Simulation summary

compound	symmetry	functional	Debye temperature from elastic constants [K]
AlInNa₂S₄	I4̄	DFT-r2SCAN	244.2
C₄TiV₂W	C2/m	DFT-PBEsol	810.8
CoAgSn2	P-3m1	vdW-DF	212.8
Ga₂HfZn	P4/mmm	DFT-PBEsol	347.0
Co₂Sn₃	C2/m	PET-OMat-S (machine-learned potential)	245.8
Br₆MgTi	R3̄	DFT-PBEsol	225.0
AsBGaP	Pmm2	PET-MAD-S 1.6 (machine-learned potential)	519.2
CaN₂Si	I4̄2d	DFT-PBEsol	700.3
CdPbTe₂	P4/mmm	SG4	180.3
BaBrO₆Rh	P312	DFT-PBEsol	382.2
HfPd	P4/nmm	DFT-PBEsol	261.5
GaAl4BAs6	P3m1	DFT-r2SCAN	404.7
IrSiZr	Pnma	DFT-r2SCAN	438.7
Ca₂PbSrTe₄	P2/m	DFT-r2SCAN	214.9
AsB₄N₂P	Cm	MACE-MPA-0 (machine-learned potential)	773.7
CaS₅Sr₄	I4/mmm	DFT-PBEsol	353.8